Calculated properties

We ran PBEsol on Ta₄Pd intermetallic (I4/m) and found that its elastic constant C33 is 280.2 GPa, its elastic constant C44 is 75.91 GPa, its Poisson's ratio (Hill average) is 0.356, its longitudinal speed of sound in a polycrystal is 4.322 km/s, its transverse speed of sound in a polycrystal is 2.042 km/s and its elastic Debye temperature is 265.6 K.